| compound | space group | method | ΔE(VB1–VB2) [eV] |
|---|---|---|---|
| Na2PdO3 | C2/m | r²SCAN | 0.23 |
| monoclinic KNbSiO5 | C2/c | r²SCAN | 0.00 |
| monoclinic C5H7ClN2O3S | P21/c | r2SCAN+rVV10 | 0.00 |
| monoclinic C4H6NO5Rh | P21/c | r2SCAN+rVV10 | 0.00 |
| antiperovskite K3OI | - | r2SCAN+rVV10 | 0.00 |
| DyTmAg2Se4 | Cmm2 | r²SCAN | 0.40 |
| rhombohedral BiGa3(BO3)4 | R32 | r²SCAN | 0.51 |
| ScInO3 | P63/mmc | r²SCAN | 0.03 |